DFT results

When Si(100)-(2×1):F with F–Si–Si–F dimers is calculated with r²SCAN on r²SCAN+rVV10 geometries, the electronic dielectric constant (in the middle of a thin slab, along its normal) is 11.3. We ran DD-PBE0 on In-W-O in the amorphous phase, cation composition In:W = 5:1 (remark: a learned potential made the glass; not checked against measurements) and found that its electronic dielectric constant is 3.88. We ran r²SCAN on r²SCAN+rVV10 geometries on the α-cristobalite SiO₂(101) surface with 2.4 OSi(CH3)3 and 2.4 OH groups per nm² (remark: one of several forms of this termination) and found that its electronic dielectric constant (in the middle of a thin slab, along its normal) is 2.2. We ran r²SCAN on r²SCAN+rVV10 geometries on bare tetragonal SrTiO3(001), SrO-ended (remark: the real surface's full reconstruction is left out) and found that its electronic dielectric constant (in the middle of a thin slab, along its normal) is 5.6. We ran DD-PBE0 on amorphous oxide of indium, gallium and zinc, metal atomic ratio 4:1:1 (remark: a learned potential made the glass) and found that its electronic dielectric constant is 3.89.